CaGe2Sc [Amm2, No. 38] | r2SCAN meta-GGA | total magnetic moment per atom: 0.00 μ_B/atom
ordered K1.5Li0.5CrO4 [P-3m1, No. 164] | r2SCAN shifted to the HSE06 gap | refractive index in the long-wavelength limit: 1.90 | high-frequency dielectric constant: 3.59 | n(589 nm): 1.96 | optical anisotropy Δn in the long-wavelength limit: 0.037 | Δn(589 nm): 0.039 | Abbe number (ν_d): 19